Calculated properties

1. bare Cu(111), reaction HfCp(NMe2)3 → Hf(C5H5)(NMe2)2* + NMe2* (HfCp(NMe2)3 = (cyclopentadienyl)tris(dimethylamido)hafnium) at a full inhibitor layer of trichloro(propyl)silane (bound by Si(nPr)Cl3 → SiC3H7Cl2* + Cl*; 2.0 per nm²), 1.48 nm² cell: r2SCAN+rVV10 (remark: an unconfirmed saddle; the inhibitors move aside, over an unknown barrier) Bader charge of the reacting Cu atom at the transition state 0.24 e, Bader charge of the reacting Hf atom at the transition state 2.31 e, Bader charge of the reacting N atom at the transition state -1.10 e